{"formula": "baddeleyite-type HfO2", "case": "Hf-site As, charge state +1", "xc": "r²SCAN + T-matrix", "remark": "not checked against measurements; the defect's scattering is probably a little low; a charged defect's resonance can depend on the cell's size; the host's anharmonic force constants fit less well than usual", "minimum resonant phonon-scattering frequency, sharp or broad, from the phase shifts δ(ω) [THz]": 4.4}
{"formula": "product-side complex on the gas-phase ligand-exchange pathway from Rh(CH2CHCH2)3 + TiCl4 to Rh(CH2CHCH2)2Cl + Ti(CH2CHCH2)Cl3", "case": "singlet spin state", "xc": "ωB97X-D3(BJ)", "Rh–C distance (bond broken in the reaction) [angstrom]": 4.45, "Rh-C Mayer bond order (bond broken by the reaction)": 0.00, "Ti–Cl distance (bond broken in the reaction) [angstrom]": 2.45, "Ti-Cl Mayer bond order (bond broken by the reaction)": 0.62, "Rh–Cl separation for the bond created by the reaction [angstrom]": 2.46, "rhodium-chlorine bond order from Mayer analysis for the bond that the reaction forms": 0.44}
{"formula": "splitting of surface-bound SiH4 into surface-bound SiH3 and H on the Co/Si-terminated (100) face of CoSi already carrying 3.4 CH2CHCH2 adsorbates per square nanometer", "case": "slab cell with a surface area of 1.17 nm²", "xc": "RPBE//rev-vdW-DF2", "remark": "the layer rearranges into a higher form than its reference, and a lower one may exist; the clean surface's value is doubtful", "ETS(covered) − ETS(clean), both relative to the gas phase [eV]": 0.76}
{"formula": "antimony adatom on palladium (100)", "xc": "transition-state theory on RPBE with PBEsol's prefactor", "remark": "the same calculation in r2SCAN+rVV10 missed its lab check on barriers; the program warned about an electronic state; the slab's magnetism may be an artefact", "per-path rate constant for hopping in the lowest-barrier direction at 25 °C [s⁻¹]": 3.8e-07, "per-path rate constant for hopping in the lowest-barrier direction at 100 °C [s⁻¹]": 0.0024, "per-path rate constant for hopping in the lowest-barrier direction at 250 °C [s⁻¹]": 52, "per-path rate constant for hopping in the lowest-barrier direction at 400 °C [s⁻¹]": 13000}
{"formula": "monoclinic ZrO2", "sg": "P21/c", "case": "Pt on Zr's site, net spin 1 μB at charge -1 and 0 μB at charge -2, in a metastable form at charge -1", "xc": "DFT (r2SCAN)", "remark": "one charge is never the lowest (negative U); such energies were too low in their lab check", "vertical photoluminescence energy for electron capture at charge -1 [eV]": 1.53, "vertical excitation energy from the defect level to the CBM, initial charge state -2 [eV]": 3.41}
{"formula": "tetragonal PbTiO3", "case": "Ti-site Bi", "xc": "DFT (r2SCAN)", "nearest-neighbour Bi–O distance, charge state +1 [angstrom]": 2.02, "off-centre displacement of the Bi atom at charge +1 [angstrom]": 0.16, "nearest-neighbour Bi–O distance, charge state -1 [angstrom]": 2.20, "off-centre displacement of the Bi atom at charge -1 [angstrom]": 0.15}
{"formula": "triclinic ordered GeSe0.25S0.75", "sg": "P-1", "case": "S-site Bi, ordered-alloy cell, site 2i, Ge coordination number 3, mean interatomic distance to these Ge atoms 2.43 Å", "xc": "r²SCAN+rVV10 with HSE06 band edges", "remark": "such peaks were too low in GaN; this method missed its lab check on levels", "PL band maximum ħω_max for radiative capture of a CBM electron in charge state 0 [eV]": 0.88}
{"formula": "gas-phase protolysis Cu(hfac)(cod) + HI → Cu(cod)I + Hhfac", "case": "Hhfac: hexafluoroacetylacetone (enol), cod: 1,5-cyclooctadiene, hfac: hexafluoroacetylacetonate", "xc": "ωB97X-D3(BJ)", "entropy change from separated reactants to the transition state on the singlet potential energy surface at 298 K and 1 bar [J/(mol K)]": -146.5, "ΔZPVE from the separated reactants to the singlet TS [kJ/mol]": -0.6}
{"formula": "WC", "sg": "P-6m2", "case": "interstitial Be", "xc": "optB86b-vdW on r²SCAN geometries", "remark": "not checked against measurements", "dissolution energy of Be, referenced to bulk Be [eV]": 0.76}
{"formula": "α-cristobalite SiO2(101) with 4.9 NH2 per nm²", "case": "etch step (*O)SiF3 + HF(g) + HF(g) → *OH + HF(g) + SiF4(g) (HF breaking the last Si-O back bond, with a second HF as the proton's relay; once the site has reacted with 2 HF), A_cell = 1.63 nm²", "xc": "HSE06-D3(BJ)//r²SCAN+rVV10 with a ωB97M-V cluster correction", "remark": "not checked against measurements; the surface is metastable, as it has a lower form", "reaction energy from separated reactants to separated products [eV]": 0.17, "reaction energy from separated reactants to adsorbed products [eV]": -0.88}
{"formula": "wurtzite AlN", "sg": "P63mc", "case": "Al-site Re, spin-polarized, total moment 0 μB at charge state +4 and 1 μB at charge state +3", "xc": "DD-r²SCAN", "remark": "an unsure charge correction; such barriers missed their lab check, and real ones can be far lower", "Eb,p (classical, CC diagram, q = +3 before capture) [eV]": 0.04, "ΔEb for h⁺ capture (Marcus), initial charge state +3 [eV]": 0.04}
{"formula": "uncovered (111) face of rhodium", "case": "C atom (bonded to 3 H and C) of intact adsorbed HNEtMe, 1.01 nm⁻² coverage", "xc": "r²SCAN ΔSCF on r²SCAN+rVV10 geometries", "remark": "its lab check passed, but had no case like this", "binding energy of the C 1s photoemission line (zero at the Fermi level, calibrated using one measured line) [eV]": 284.65}
{"formula": "cubic Mo3Al intermetallic", "sg": "Pm-3n", "case": "Au impurity, chemical-potential range limited by precipitation of the pure elements or by vacancies forming spontaneously, without other compounds as competing phases", "xc": "PBEsol on r²SCAN geometries", "remark": "the same calculation in r2SCAN missed its lab check; this route is in doubt", "equilibrium activation energy for diffusion by the Mo vacancy mechanism, relative to its most stable site (Mo-rich limit) [eV]": 6.76, "activation energy for Mo-vacancy-mediated diffusion at equilibrium under Al-rich conditions, referenced to the most stable site [eV]": 5.28}
{"formula": "Al2O3 on GaSb(001) (Ga-term.)", "case": "O atom (bonded to 1 Al at 1.81 Å and 2 Ga at 1.89 to 1.95 Å; 0.5 Å into the amorphous Al2O3 from the interface) in a stack", "xc": "HSE06 ΔSCF", "remark": "atoms' shifts narrowly missed their lab check; one small model of the interface", "EB − ⟨EB⟩ for O 1s (average taken inside the amorphous Al2O3) [eV]": -0.79}
{"formula": "c-BAs", "case": "B-site Fe, lowest-energy structure taken separately for each charge", "xc": "DFT (r2SCAN)", "remark": "the spin is unsure; not checked against measurements", "(0/-) acceptor level above the valence band [eV]": 0.45, "pressure coefficient of the (0/-1) transition level relative to the valence band maximum [meV/GPa]": -7, "pressure coefficient of the (0/-1) transition level relative to the conduction band, as depth below the CBM [meV/GPa]": 0}
{"formula": "Aurivillius-phase SrBi2Ta2O9", "sg": "Cmc21", "case": "Ta-site Pt", "xc": "DFT (r2SCAN)", "remark": "a lower state may be missing; the spin is unsure", "number of singly occupied orbitals in the -3 charge state": 0.0}
{"formula": "reaction of SiH3(CH3) with H2O2 in water to give SiH2(OH)(CH3) and H2O", "case": "1 M undissociated species in pure water, implicit solvent only", "xc": "ωB97M-V/SMD//B3LYP-D4", "remark": "checked against only a few measurements", "G(products) − G(reactants) at 25 °C [kJ/mol]": -423.4, "ΔE_rxn (electronic) [kJ/mol]": -440.0}
{"formula": "α-Al2O3", "case": "complex formed by Al-site Ca and Al-site Si, lowest-energy structure taken separately for each charge", "xc": "DFT (r2SCAN)", "remark": "not checked against measurements", "(+/0) donor level above the valence band [eV]": 0.12, "pressure coefficient of the (+1/0) transition level relative to the valence band maximum [meV/GPa]": -4, "pressure coefficient of the (+1/0) transition level relative to the conduction band, as depth below the CBM [meV/GPa]": 54}
{"formula": "an O vacancy near the interface of amorphous Al2O3 on β-Ga2O3(-201)", "case": "1.1 Å into the amorphous Al2O3 from interface 1, at a site bonded to 3 Al", "xc": "HISS", "remark": "one site in one model; shallow levels aren't counted; a lower structure may be missing", "favoured charge state q at EF = E_VBM of β-Ga2O3 [e]": 2, "stable charge with the Fermi level at the CBM of β-Ga2O3 [e]": 0.00}
{"formula": "cubic ordered Ga0.75Al0.25P", "sg": "P-43m", "case": "Al-site Cu, ordered alloy", "xc": "r²SCAN with HSE06 band edges + a polaron self-interaction correction", "remark": "less sure for a partly filled d or f shell; may be too deep; a charge may not be stable; this method missed its lab check", "(-/2-) double acceptor level above the valence band [eV]": 1.14, "(-/2-) double acceptor level below the conduction band [eV]": 1.15}
{"formula": "amorphous mixed oxide of indium, gallium and zinc in the atomic proportions 10:1:1", "case": "O atom (bonded to 2 In and 1 Zn at 1.91 to 2.14 Å), quenched, defect-free, sample ID 6", "xc": "DFT (r2SCAN)", "remark": "such values missed their lab check; a learned potential made the glass", "NQCC C_Q for ¹⁷O [MHz]": -2.86, "EFG asymmetry parameter η": 0.63}
{"formula": "a single Zn adatom at a B step (with a triangular microfacet) of Zn(0001)", "xc": "DFT-PBEsol", "energy change on moving from the terrace to the foot of the step [eV]": -0.745}
{"formula": "amorphous In-Ga-Zn oxide (In:Ga:Zn = 5:1:6)", "case": "O atom (bonded to 1 In and 2 Zn; 2.65 Å from the defect) at an O vacancy holding one H (charge -1; as H on metal; the missing O was bonded to 2 In and 1 Ga; nearest metals Ga at 1.6 Å, In at 1.7 Å, In at 2.4 Å, Zn at 3.3 Å and Zn at 3.7 Å)", "xc": "LAK on r²SCAN geometries", "remark": "such values missed their lab check; a learned potential made the glass; it may ionize in a larger cell; metals trap two of the electrons, and in HSE06 such forms are almost never as stable as charge +1", "NQCC C_Q for ¹⁷O [MHz]": 3.71}
{"formula": "non-crystalline In-Ga oxide of metal composition In:Ga = 3:1", "case": "O atom (bonded to 2 In and 1 Ga at 1.88 to 2.14 Å), quenched, defect-free, sample ID 6", "xc": "DFT (r2SCAN)", "remark": "such values missed their lab check; a learned potential made the glass", "NQCC C_Q for ¹⁷O [MHz]": 4.62, "EFG asymmetry parameter η": 0.78}